Simulation summary

- a free-standing (011) film of 8 cation layers cut from polar orthorhombic (Pca21) ZrO2, polar axis c, with 3 HCl taken up on each face per 38 Å² cell: r²SCAN on r²SCAN+rVV10 geometries (remark: not checked against measurements; includes the effect of the field from its faces' net charge; the bare film is only metastable; it may have no barrier to the lower form; only metastable) energy change from the bare film (per HCl taken up, negative if favorable) -1.403 eV
- a free-standing (111) film of 5 cation layers cut from rhombohedral (R3) HfO2, indexed on a 5.1 × 5.1 × 5.1 Å cell, with 1 HF taken up on each face per 44 Å² cell, faces named by its polarization as cut: LDA on r²SCAN+rVV10 geometries (remark: not checked against measurements; the film left that phase as it relaxed, and what it became depends on the search; rough, as the bare film leaves this phase) energy change from the bare film (per HF taken up, negative if favorable) -2.503 eV